DFT results

compound	space group	theory	ΔE<sub>f</sub> [eV/atom]
CuPdMo<sub>2</sub>	#99	r²SCAN	-0.04
Y3MgSn2	P-62m	r²SCAN	-0.65
MnAgSbO<sub>4</sub>F<sub>2</sub>	#2	r2SCAN+U+rVV10	-1.72
Mn<sub>2</sub>CoZn<sub>2</sub>LiO<sub>8</sub>	#36	r2SCAN+U	-1.78
Pd<sub>2</sub>Ti<sub>4</sub>La	#129	r²SCAN	-0.39
Hf7VPd8InSn7	F-43m	r²SCAN	-0.66
Ga<sub>3</sub>CsTe<sub>8</sub>Cl<sub>12</sub>	#1	r2SCAN+rVV10	-1.01
Sr3ScInSb4	Pmn21	HSE06	-0.98
IrAu<sub>2</sub>Pt<sub>2</sub>O<sub>5</sub>	#12	r²SCAN	-0.28
Hg<sub>3</sub>MgO<sub>4</sub>	#2	r2SCAN+rVV10	-1.02
InVO3	P-1	r2SCAN+U	-2.19
Gd3Y13O23	P1	r²SCAN	-3.76
CsRb₃KBaMg₈Ga₈(NO)F₄₈·2H₂O	P1	r²SCAN	-3.06
Sc2Bi	P4/nmm	r2SCAN+rVV10	-0.68
V<sub>2</sub>MgSe<sub>4</sub>	#13	r2SCAN+rVV10	-1.10
Si<sub>4</sub>Se<sub>9</sub>	#4	r2SCAN+rVV10	-0.42